DFT results

B2 nickel monosilicide, (111) surface plane, no spin / DFT-r2SCAN / work function 4.71 eV [measured: NiSi (Pnma): work function = 4.84 eV (approximate value)]
ScTiO₃ (scandium titanium oxide) in Pnma, (021) surface plane / DFT-r2SCAN / work function 3.11 eV
D88 pentatitanium trisilicide, (101̄2) surface plane / DFT-PBEsol / work function 4.13 eV [measured: Ti5Si3 (P63/mcm): work function = 3.71 eV]
ScCo2P2 in I4/mmm, (114) surface / DFT-r2SCAN / work function 3.99 eV
PdThOTe in P4/nmm, (001) surface plane / DFT-r2SCAN / work function 4.34 eV
Pt4Si in P4/nmm, (113) surface / DFT-r2SCAN / work function 5.50 eV
CoAl (cobalt aluminide) in Imma, (011) surface plane / DFT-r2SCAN / work function 4.31 eV
Ti₃Sb (titanium antimonide) in Cmme, (110) surface plane / DFT-r2SCAN / work function 3.97 eV
Mn2Co3Ge in Cmmm, (100) surface / DFT-r2SCAN / work function 4.41 eV
Sc₃IrO (scandium iridium oxide) in Cmcm, (130) surface plane / DFT-r2SCAN / work function 3.59 eV
Sc₃RuBr₄ (scandium ruthenium bromide) in I4₁/a, (100) surface plane / r2SCAN+rVV10 / work function 4.88 eV
CaB₃N in P4/mbm, (001) surface plane / DFT-r2SCAN / work function 3.40 eV
Sc4Ru2ZnGa in P4/mmm, (113) surface / DFT-r2SCAN / work function 3.57 eV
Lu₂RuAl intermetallic in Fm3̄m, (110) surface plane / DFT-r2SCAN / work function 3.66 eV
TaNi₂Ir intermetallic in Cmcm, (010) surface plane, no spin / DFT-r2SCAN / work function 4.92 eV
Er₅Pd₂Cu₂ intermetallic in I4/mmm, (109) surface plane / DFT-r2SCAN / work function 3.29 eV
La₂Tm₃Ru₂ intermetallic in P1̄, (100) surface plane / DFT-r2SCAN / work function 2.64 eV
Li₂MgNi₂ intermetallic in R3̄m, (123̄5) surface plane, no spin / DFT-PBEsol / work function 3.30 eV
KWO₃ (potassium tungsten oxide) in Pm3̄m, (210) surface plane / DFT-r2SCAN / work function 2.79 eV
Ti3PtN in Pm-3m, (110) surface / DFT-r2SCAN / work function 2.95 eV
Hf₂AlN MAX phase, (101̄0) surface plane / DFT-r2SCAN / work function 3.75 eV
TiTe₃ (titanium tritelluride) in P2₁/m, (102̄) surface plane / vdW-DF-cx / work function 4.78 eV
ThFe₂B₂ (thorium iron boride) in Fddd, (111) surface plane, no spin / DFT-r2SCAN / work function 2.91 eV
FeAl2Si in P63/mmc, (11-20) surface, no spin / DFT-r2SCAN / work function 4.57 eV